Crystal  Space group  Case  Method  Remark  Result
TiNbAlN  P-6m2  V_N^0 center, pure-element reservoirs, 32-atom supercell  HSE06 hybrid DFT  doubtful: it includes the strain energy of another functional's geometry  E_f 3.34 eV
ScTi2Ga4  I4/mmm  (101) surface, 12.5 Å thick film  PET-OMat-S (machine-learned potential)  -  surface formation energy 1.29 J/m²